HSE06+D3 gives ThNI (P4/nmm) a formation energy of -2.0 eV per atom.